Simulation summary

According to HSE06-D3(BJ)//r2SCAN+rVV10 with a ωB97M-V cluster correction, the etch step (*O)SiF3 + MeOH(g) → *OH + SiF3(OCH3)(g) (MeOH breaking the last Si-O back bond; once the site has reacted with 2 HF) on amorphous SiO2 with 4.1 OH per nm² (at the Si that starts bonded to F at 1.56, F at 1.57, F at 1.57 and O at 1.60 Å, whose 1.60 Å bond breaks, 1.45 nm² cell) (remark: r2SCAN+rVV10 missed its lab check on barriers; one patch of a glass that a learned potential made; one site of one small amorphous model; the surface is metastable, as it has a lower form) has a reaction barrier measured from the adsorbed initial state of 1.31 eV, an energy of the transition state with respect to the infinitely separated reactants of 0.57 eV and a ΔE‡_rev (adsorbed products → TS) of 0.91 eV.
At the r2SCAN+rVV10 level, the reaction BuSH → SBu* + H* (by S-H scission; BuSH = butanethiol) on bare Ru(0001) (1.01 nm² cell) (remark: this method missed its lab check on barriers) shows an energy barrier with respect to the adsorbed state of 0.12 eV and an energy of the transition state with respect to the separated reactants of -1.96 eV.
According to RPBE//r2SCAN+rVV10, the reaction N-H* + N-SiH2Cl* → (N)2SiH2* + HCl (later ligand exchange; following N-H* + SiH2Cl2 → N-SiH2Cl* + HCl; the grafted Si is bonded to one NH of the surface) on β-Si3N4(0001) bearing 6.0 NH2 groups and 6.0 NH groups per nm² (1.50 nm² supercell) (remark: r2SCAN+rVV10 missed its lab check on barriers; may be largely strain) has an activation energy E_a of 1.59 eV.
According to r2SCAN on r2SCAN+rVV10 geometries, the reaction Si-CH3 + HF → Si-F + CH4 of one molecule with one Si-CH3 bond in amorphous organosilicate dielectric (SiCOH) containing one -CH3 group per silicon atom (simulated as Si22C22O33H66) (at the bond with the lowest TS energy found) (remark: barely checked against measurements; the glass is a bond-switching model; probably about 0.2 eV too low, to judge by coupled cluster on molecules) has a reaction barrier measured from the molecule's most stable state beside the bond of 1.75 eV.
According to r2SCAN+rVV10, the etch step (*Si)GeF3 + HF(g) + H2O(g) → *SiH + GeF4(g) + H2O(g) (HF breaking the last Ge-Si back bond, with H2O as the proton's relay) on Si(111) with one H on each top Si atom (1.15 nm² supercell) (remark: this method missed its lab check on barriers) has a reaction barrier with respect to the adsorbed reactant of 1.82 eV, an E_TS − E_separated reactants of 0.83 eV and a barrier for the reverse step, starting from the adsorbed products of 1.28 eV.
According to rev-vdW-DF2//r2SCAN+rVV10, the reaction SiH2(g) + H* → SiH3* (insertion in a surface bond) at a surface C atom at a step's edge on bilayer-stepped 4H-SiC(0001):H surface (2.62 nm² supercell) (remark: not checked against measurements; a barrierless path may exist) has an activation energy with respect to the adsorbed reactant of 0.64 eV, a reverse barrier height E_b,rev of 2.53 eV and a ΔE‡_overall, largest rise from any state to a subsequent one of 0.64 eV.
According to HSE06-D3(BJ)//r2SCAN+rVV10, the reaction SnCl2(g) → SnCl2* (addition to dangling bonds; the Sn atom bridges the two sites) at neighbouring atoms of two dimers in one row (bare Ge and bare Ge) on clean Si(001)-(2×1) (2.36 nm² supercell) (remark: r2SCAN+rVV10 missed its lab check on barriers; a lower path may exist; other bonds change too; the saddle covers only part of the step; the saddle may be that of another motion) has an activation energy with respect to the adsorbed reactant of 0.07 eV and an E_TS − E(separated reactants) of -2.50 eV.
At the r2SCAN+rVV10 level, the reaction P-O + NH3 → P-NH2 + H-O of one molecule with one P-O bond in glassy phosphosilicate network of composition Si32P4O74 with 0.125 P atoms per Si (attack on the P of one PO4 unit, at a 1.58 Å bond selected for a low-lying product, leaving O shared by 1 P and 1 Si at an angle of 147°) (remark: barely checked against measurements; the glass is a bond-switching model; other bonds change too; probably about 0.2 eV too low, to judge by coupled cluster on molecules; the highest of 2 saddles; the H passes by way of another atom; includes the molecule's move from another atom, where it may react more easily; a higher saddle may lie on the way) shows a reaction barrier measured from the molecule's most stable state beside the bond of 1.62 eV.
At the r2SCAN+rVV10 level, the etch step (*Ge)2GeCl2 → the surface without it + GeCl2(g) (GeCl2 leaving; once the site has reacted with 1 HCl) on Ge(111), with one Cl on each top Ge atom (1.25 nm² cell) (remark: this method missed its lab check on barriers; includes the strain of a crowded layer) shows an energy barrier of 1.00 eV, a barrier for the reverse step, starting from the adsorbed products of 0.22 eV and a largest cumulative energy rise from any state to a later one on the reaction and desorption pathway of 1.30 eV.
According to RPBE//r2SCAN+rVV10, the reaction O-H* + InMe3 → O-InMe2* + CH4 (first ligand exchange) on hydroxylated wurtzite ZnO(0001), with 5.6 bridging OH per nm² (1.08 nm² cell) (remark: r2SCAN+rVV10 missed its lab check on barriers; the polar slab has an unscreened field) has an activation energy with respect to the adsorbed reactant of 0.61 eV, an E_TS − E(separated reactants) of 0.42 eV and a ΔE‡_rev (adsorbed products) of 1.54 eV.
According to HSE06-D3(BJ)//r2SCAN+rVV10, the reaction O-H* + GaCl3 → O-GaCl2* + HCl on OH-terminated amorphous Al2O3 (7.2 OH nm⁻²) (surface cell area 1.11 nm²) (remark: r2SCAN+rVV10 missed its lab check on barriers; includes a surface proton's move; one patch of a glass that a learned potential made; other bonds change too; the saddle covers only part of the step; the slab has a lower form) has an energy barrier with respect to the adsorbed state of 1.33 eV.
According to optB88-vdW//r2SCAN+rVV10, the reaction ZrCp(NMe2)3 → Zr(C5H5)(NMe2)2* + NMe2* (ZrCp(NMe2)3 = (cyclopentadienyl)tris(dimethylamido)zirconium) on amorphous HfO2 with 6.7 OH per nm² (1.19 nm² cell) (remark: r2SCAN+rVV10 missed its lab check on barriers; a lower path may exist; includes a rearrangement of the surface; one patch of a glass that a learned potential made; the saddle may be that of another motion) has an energy barrier with respect to the adsorbed state of 1.41 eV.
According to r2SCAN+rVV10, the reaction O-H* + SiMe3(NMe2) → O-SiMe3* + HNMe2 (SiMe3(NMe2) = (dimethylamino)trimethylsilane) on hydroxylated rutile SnO2(110), with 4.7 terminal OH and 4.7 bridging OH per nm² (surface cell area 1.29 nm²) (remark: this method missed its lab check on barriers; a lower path may exist; a lower, reacted state exists; sensitive to the slab's thickness) has an energy barrier with respect to the adsorbed state of 0.72 eV.
At the r2SCAN+rVV10 level, the reaction F* + BF2* → BF3 (ligand's removal by a reducing agent's fragment; following BF3 → BF2* + F*; the grafted B is bonded to two Mo of the surface) on Mo(110) clean surface (1.12 nm² supercell) (remark: not checked against measurements) shows an activation energy E_a of 0.35 eV and a ΔE‡_rev (adsorbed products) of 0.39 eV.
According to r2SCAN+rVV10, the reaction H2 → H* + H* (on the surface's metal atoms) on Cu(100), with half a layer of Cl in fourfold hollows (c(2×2)) (surface cell area 1.01 nm²) (remark: this method missed its lab check on barriers) has an energy barrier with respect to the adsorbed state of 1.61 eV and an energy of the transition state with respect to the separated reactants of 1.57 eV.